Calculated properties

perovskite (SrHfO₃)_8 cell with Bi occupying 1 and Li occupying 1 of the Sr positions, lowest arrangement found, stress-free, space group Pm, pseudocubic axes a ≤ b ≤ c by PBEsol on r²SCAN+rVV10 geometries (remark: not checked against measurements) => avg. O Born effective charge (BEC, aa component) -2.75 e, average O Born charge Z* parallel to b -2.72 e, mean O Born charge Z* parallel to the c axis -2.74 e
periodic anatase TiO₂/GeO₂ (001) heterostructure, 5 and 1 cation planes in turn, stress-free, space group I-4m2, the ideal anatase cell's axes a ≤ b by PBEsol on r²SCAN+rVV10 geometries (remark: not checked against measurements) => avg. O Born effective charge (BEC, aa component) -3.03 e, average O Born charge Z* parallel to b -3.03 e, mean O Born charge Z* parallel to the c axis -2.67 e
perovskite modification of LaLuO₃, (111) film at +2% biaxial strain, space group P21/c, pseudocubic axes a ≤ b ≤ c by PBEsol on r²SCAN+rVV10 geometries (remark: not checked against measurements) => avg. O Born effective charge (BEC, aa component) -2.71 e, average O Born charge Z* parallel to b -2.71 e, mean O Born charge Z* parallel to the c axis -2.52 e